First-principles data

formula  case  method  remark  quadrupole coupling C_Q of ¹⁷O [MHz]  field-gradient asymmetry η
low-density amorphous InGaZnO$_{4}$ (5.53 g/cm³)  O atom (of a hydroxyl; neighbours Zn at 1.93 Å (which has 4 O), Ga at 1.96 Å (5 O); H at 0.981 Å; 0.98 Å from the defect) at interstitial H (charge -1; as a hydroxyl; nearest metals Ga at 2.4 Å, Zn at 2.5 Å, Zn at 2.5 Å, Zn at 2.9 Å and Ga at 3.1 Å)  r²SCAN  such values missed their lab check; a learned potential made the glass; it may ionize in a larger cell; metals trap two of the electrons, and in HSE06 such forms are almost never as stable as charge +1; includes a lasting rearrangement of the glass; the sign means little, as η is near 1  6.21  0.83